When MoCo2Be20 (Fd-3m, #227) is calculated with r2SCAN, the formation energy from the elements is -0.12 eV/atom. We ran r²SCAN+rVV10 on BaZrTe3 (Pnma, #62) and found that its formation energy from the elements is -1.48 eV/atom. We ran r2SCAN on NaAlB2O5 (Cc, #9) and found that its formation energy from the elements is -2.69 eV/atom. When NaNi5O6 (C2/m, #12) is calculated with r2SCAN, the formation energy from the elements is -1.22 eV/atom.